Computed values

Within DD-PBE0 on HSE06 geometries, P on C's site next to a vacancy of C in 4H-SiC [P63mc] (4H polytype, charge 0, spin 1/2, on the hexagonal site of C and the quasi-cubic site of C, about Cs symmetry) (remark: this charge is never the stable one) is found to have a combined contribution of all carbon atoms to the net spin magnetisation of 0.32 electrons, a combined contribution of all phosphorus atoms to the net spin magnetisation of 0.01 electrons and a combined contribution of all silicon atoms to the net spin magnetisation of 0.67 electrons.
Within HSE06, F on C's site in C [Fd-3m] (charge 0, spin 3/2, about C3v symmetry) (remark: a state with opposed spins is lower; not HSE06's ground state) is found to have a combined contribution of all carbon atoms to the net spin magnetisation of 2.81 electrons and a combined contribution of all fluorine atoms to the net spin magnetisation of 0.20 electrons.
A carbon substitutional on oxygen next to fluorine at an interstitial site (C_{O}–F_{i}) in monoclinic HfO2 (charge state 0, total spin 1/2, O site with CN = 3 (avg. O–Hf 2.08 Å), point group ≈ C1) was studied in DD-PBE0 on HSE06 geometries (remark: a lower, rearranged state exists), where its combined contribution of all carbon atoms to the net spin magnetisation equals 0.68 electrons, its combined contribution of all fluorine atoms to the net spin magnetisation equals 0.03 electrons, its combined contribution of all hafnium atoms to the net spin magnetisation equals 0.07 electrons and its combined contribution of all oxygen atoms to the net spin magnetisation equals 0.23 electrons.
A carbon substitutional on oxygen next to a gallium substitutional on silicon (CO–GaSi) in alpha-quartz SiO2 (charge state 0, total spin 1/2, approximate point group C1) was studied in r2SCAN on HSE06 geometries, where its combined contribution of all carbon atoms to the net spin magnetisation equals 0.76 electrons, its combined contribution of all gallium atoms to the net spin magnetisation equals 0.00 electrons, its combined contribution of all oxygen atoms to the net spin magnetisation equals 0.20 electrons and its combined contribution of all silicon atoms to the net spin magnetisation equals 0.04 electrons.